DFT results

Formula; Space group; System; Method; Mean initial-state estimate of the O 1s binding energy [eV]; Range of the initial-state estimates of O 1s over the sites [eV]
O₁₆RbSc₃Ta₂W₂; P2/c, monoclinic; element: O; r2SCAN, initial state alone; 526.35; 0.52